First-principles data

[PBE] CuAl3 (C2/m), (010) surface, 8.3 Å film (remark: doubtful: it includes the strain energy of another functional's geometry): γ_surf = 0.95 J m⁻²
[r2SCAN] SiYb (001) (Cmcm), 11.5 Å film: E_vac − E_F = 3.48 eV
[PBEsol] Pb3BiSb5Te12, sheet: EA = 4.36 eV
[PBE+D3(BJ)] antimony selenide (Pnma), nanosheet, 2 layers (remark: doubtful): m_e* = 0.19 m0
[PBEsol] gold (001) (Fm-3m), 10.4 Å film: E_vac − E_F = 5.16 eV [expt.: work function = 5.47 eV (fcc, single crystal, (001) face)]
[HSE06@PBE] HfZrO4 (P-4m2), neutral Hf vacancy, 24-atom cell: calculated max. energy gap near E_F = 3.184 eV, calculated gap between the highest occupied and lowest unoccupied levels = 1.577 eV, net magnetic moment of the simulation cell (spin only) = 4 Bohr magnetons, largest on-site spin moment = 0.418 Bohr magnetons
[rVV10] GaInS2 (P63mc), nanosheet, 1 layer: m_e* = 0.21 m0
[PBE+D3(BJ)] Cd2IP (11-20) (P3m1), 8.7 Å film: ionisation energy = 5.27 eV
[PET-MAD-S 1.6 (machine-learned potential)] As3Ga2In2Sb (Pmm2): bulk modulus K = 54 GPa
[r2SCAN] fcc silver (001), 8.1 Å film: E_vac − E_F = 4.11 eV [expt.: work function = 4.64 eV (fcc, single crystal, (001) face)]
[PBE] HfN3TiZr (010) (Imm2), 6.7 Å film: γ_surf = 1.35 J m⁻²
[PBEsol] Al6MoTi (P4/mmm), zirconium substituting for titanium, under -1.2% of biaxial strain in the (001) plane, 1 in 4: energy of substitution = 0.02 eV